DFT results

Task: estimate the PET-MAD-S 1.6 (machine-learned potential) result for LaSnHfAs3 in P2_1/m, monoclinic.
Answer: volume 24.3 Å³/atom

Task: estimate the r2SCAN result for Rh8Cu in I4/mmm, tetragonal (at 4 gigapascals).
Answer: volume 13.4 Å³/atom